First-principles data

crystal & symmetry & system & method & remark & smallest nearest-neighbour separation between nitrogen atoms [Å] & d$_{min}$(N–Al) [Å] & d$_{min}$(N–Ir) [Å] & smallest nearest-neighbour separation between aluminum atoms [Å] & d$_{min}$(Al–Ir) [Å] & smallest nearest-neighbour separation between iridium atoms [Å] \\
\hline
IrAl & Pm-3m, cubic & randomly distributed N interstitials, 11.8 per 100 host lattice sites, initially placed at the site picked by a machine-learned interatomic potential & DFT (PBEsol) & the interstitials may not be on their most stable site; many interstitials left their starting site & 2.52 & 1.79 & 1.96 & 2.66 & 2.36 & 2.70 \\